Compound	Symmetry	Theory	Lowest ω_opt(Γ) (< 0 if imaginary) [cm^-1]
TaNb6Zn	Pm-3, No. 200	MACE-MPA-0 (machine-learned potential)	84.69